First-principles data

According to PBE, tetragonal AlBP2 (space group P-4m2) (remark: doubtful: it includes the strain energy of another functional's geometry) has an enthalpy of mixing ΔH_mix from the F-43m end members BP and AlP of 262.0 meV/atom.